First-principles data

r²SCAN run on Cu6ZnMg2Ba3 (C2/m) finished: ρ = 5.229 g/cm³, average nearest-neighbor distance = 2.687 Å, cell length a = 7.727 Å, cell length b = 13.41 Å, c lattice constant = 6.117 Å, interaxial angle β in the conventional cell = 114.6 °
r²SCAN run on Sn2YN3 (I4/mmm) finished: ρ = 7.071 g/cm³, average nearest-neighbor distance = 2.415 Å, cell length a = 3.415 Å, c lattice constant = 14.84 Å, mean bond length between the Sn site and its 6 nearest neighbours = 2.434 Å
HSE06 run on PtMg2O4 (Pbam) finished: ρ = 7.201 g/cm³, average nearest-neighbor distance = 2.034 Å, cell length a = 5.168 Å, cell length b = 9.143 Å, c lattice constant = 3.003 Å, mean bond length between the Mg site and its 7 nearest neighbours = 2.225 Å
HSE06 run on ScBiO3 (R3c) finished: ρ = 7.196 g/cm³, average nearest-neighbor distance = 2.079 Å, cell length a = 5.763 Å, c lattice constant = 14.54 Å, Sc–neighbour distance averaged over the 6 closest atoms = 2.124 Å
HSE06 run on Li4HfS4 (I-42m) finished: ρ = 2.820 g/cm³, average nearest-neighbor distance = 2.429 Å, cell length a = 5.991 Å, c lattice constant = 10.97 Å, mean bond length between the Hf site and its 4 nearest neighbours = 2.360 Å
r2SCAN+D3(BJ) run on LaSeAt (R-3m) finished: ρ = 6.087 g/cm³, average nearest-neighbor distance = 3.124 Å, Se–neighbour distance averaged over the 4 closest atoms = 2.960 Å
PBEsol run on ErAgS2 (R-3m) finished: ρ = 7.084 g/cm³, average nearest-neighbor distance = 2.713 Å, cell length a = 3.979 Å, c lattice constant = 17.40 Å, mean bond length between the Ag site and its 6 nearest neighbours = 2.725 Å
r²SCAN run on Al7As3Sb4 (R3m) finished: ρ = 4.021 g/cm³, average nearest-neighbor distance = 2.549 Å, cell length a = 4.218 Å, c lattice constant = 72.43 Å, mean bond length between the Al site and its 4 nearest neighbours = 2.586 Å
r²SCAN run on AlCuNi (Imma) finished: ρ = 6.663 g/cm³, average nearest-neighbor distance = 2.437 Å, cell length a = 4.595 Å, cell length b = 5.071 Å, c lattice constant = 6.383 Å, mean bond length between the Ni site and its 16 nearest neighbours = 2.804 Å
r²SCAN run on Zn4TaNbN6 (Cm) finished: ρ = 6.820 g/cm³, average nearest-neighbor distance = 1.957 Å, cell length a = 5.738 Å, cell length b = 9.790 Å, c lattice constant = 5.369 Å, interaxial angle β in the conventional cell = 90.03 °
PBEsol run on Ti2Co3Cu (R-3m) finished: ρ = 7.704 g/cm³, average nearest-neighbor distance = 2.463 Å, cell length a = 4.704 Å, c lattice constant = 11.34 Å, mean bond length between the Ti site and its 16 nearest neighbours = 2.774 Å
r2SCAN+D3(BJ) run on ZrTe2 (R-3m) finished: ρ = 6.003 g/cm³, average nearest-neighbor distance = 2.903 Å, cell length a = 3.984 Å, c lattice constant = 20.91 Å, mean bond length between the Te site and its 3 nearest neighbours = 2.903 Å; vs observed: ZrTe2 (P-3m1): density 6.38 g/cm³
r²SCAN run on NiTaTi2 (P4/mmm) finished: ρ = 8.986 g/cm³, average nearest-neighbor distance = 2.677 Å, cell length a = 2.928 Å, c lattice constant = 7.230 Å, mean bond length between the Ta site and its 14 nearest neighbours = 3.015 Å
r²SCAN run on In3AlAs3Bi (R3m) finished: ρ = 5.705 g/cm³, average nearest-neighbor distance = 2.641 Å, cell length a = 4.342 Å, c lattice constant = 43.07 Å, mean bond length between the Bi site and its 4 nearest neighbours = 2.788 Å
r²SCAN run on SnNi5 (Cmmm) finished: ρ = 9.651 g/cm³, average nearest-neighbor distance = 2.485 Å, cell length a = 3.670 Å, cell length b = 10.62 Å, c lattice constant = 3.638 Å, mean bond length between the Sn site and its 12 nearest neighbours = 2.593 Å
r²SCAN run on PbCaSe2 (R-3m) finished: ρ = 5.994 g/cm³, average nearest-neighbor distance = 3.013 Å, cell length a = 4.282 Å, c lattice constant = 21.21 Å, mean bond length between the Ca site and its 6 nearest neighbours = 2.985 Å
r²SCAN run on ZnMgNa2STe2 (Cm) finished: ρ = 3.697 g/cm³, average nearest-neighbor distance = 2.592 Å, cell length a = 14.05 Å, cell length b = 4.269 Å, c lattice constant = 7.450 Å, interaxial angle β in the conventional cell = 121.8 °
r²SCAN run on SnMoScN (P-6m2) finished: ρ = 7.319 g/cm³, average nearest-neighbor distance = 2.371 Å, cell length a = 3.223 Å, c lattice constant = 13.80 Å, mean bond length between the Mo site and its 3 nearest neighbours = 2.167 Å
r²SCAN run on Ga6P2As3Sb (Pmm2) finished: ρ = 5.021 g/cm³, average nearest-neighbor distance = 2.418 Å, cell length a = 4.012 Å, cell length b = 12.06 Å, c lattice constant = 5.652 Å, mean bond length between the Ga site and its 4 nearest neighbours = 2.458 Å
PBEsol run on CuHg2InS4 (Cm) finished: ρ = 6.411 g/cm³, average nearest-neighbor distance = 2.387 Å, cell length a = 14.94 Å, cell length b = 4.004 Å, c lattice constant = 6.905 Å, interaxial angle β in the conventional cell = 117.4 °
r²SCAN run on NaScBa2O4 (P4/mmm) finished: ρ = 4.516 g/cm³, average nearest-neighbor distance = 2.267 Å, cell length a = 4.120 Å, c lattice constant = 8.805 Å, mean bond length between the Na site and its 2 nearest neighbours = 2.154 Å
PBEsol run on AgYSi (P63mc) finished: ρ = 6.295 g/cm³, average nearest-neighbor distance = 2.695 Å, cell length a = 4.368 Å, c lattice constant = 7.178 Å, mean bond length between the Si site and its 10 nearest neighbours = 2.943 Å
r²SCAN run on Ag2ZnTiS4 (I-4) finished: ρ = 4.353 g/cm³, average nearest-neighbor distance = 2.354 Å, cell length a = 5.712 Å, c lattice constant = 10.69 Å, mean bond length between the Ti site and its 4 nearest neighbours = 2.281 Å
r²SCAN run on NiLa2As2 (I4/mmm) finished: ρ = 6.046 g/cm³, average nearest-neighbor distance = 2.515 Å, cell length a = 4.305 Å, c lattice constant = 14.42 Å, average first-shell bond length around the As site = 2.231 Å
r2SCAN+D3(BJ) run on PtHf2S4Se2 (P3m1) finished: ρ = 6.986 g/cm³, average nearest-neighbor distance = 2.520 Å, cell length a = 3.643 Å, c lattice constant = 17.33 Å, mean bond length between the Hf site and its 6 nearest neighbours = 2.569 Å
r²SCAN run on Al4Ca2SeS7 (Pm) finished: ρ = 2.595 g/cm³, average nearest-neighbor distance = 2.366 Å, cell length a = 5.932 Å, cell length b = 10.22 Å, c lattice constant = 5.974 Å, interaxial angle β in the conventional cell = 119.8 °
r²SCAN run on In6P3As2Sb (P3m1) finished: ρ = 5.177 g/cm³, average nearest-neighbor distance = 2.604 Å, cell length a = 4.287 Å, c lattice constant = 21.23 Å, mean bond length between the In site and its 4 nearest neighbours = 2.637 Å
r²SCAN run on WTaNb (Imma) finished: ρ = 13.96 g/cm³, average nearest-neighbor distance = 2.812 Å, cell length a = 5.284 Å, cell length b = 5.451 Å, c lattice constant = 7.559 Å, mean bond length between the W site and its 6 nearest neighbours = 2.666 Å
PBEsol run on LiF (Fm-3m), biaxial ε∥ = -0.8%, (110) plane finished: ρ = 2.719 g/cm³, average nearest-neighbor distance = 1.985 Å, minimum first-shell distance around Li = 1.985 Å, maximum first-shell Li–neighbour separation r_max = 1.998 Å, out-of-plane strain ε⊥ for the (110) orientation = 0.399 %; vs observed: unstrained LiF (cubic, Fm-3m): density 2.64 g/cm³ (298 K)
r²SCAN run on Au2Ru3OsSc6 (I4mm) finished: ρ = 9.294 g/cm³, average nearest-neighbor distance = 2.773 Å, cell length a = 4.624 Å, c lattice constant = 19.34 Å, Ru–neighbour distance averaged over the 8 closest atoms = 2.775 Å, Os–neighbour distance averaged over the 8 closest atoms = 2.774 Å
r²SCAN run on CuAg2 (I4/mmm) finished: ρ = 10.06 g/cm³, average nearest-neighbor distance = 2.700 Å, cell length a = 2.820 Å, c lattice constant = 11.59 Å, mean bond length between the Ag site and its 12 nearest neighbours = 2.819 Å
r²SCAN run on Cu2AuMg (I-4m2) finished: ρ = 10.05 g/cm³, average nearest-neighbor distance = 2.728 Å, cell length a = 3.858 Å, c lattice constant = 7.730 Å, mean bond length between the Au site and its 12 nearest neighbours = 2.730 Å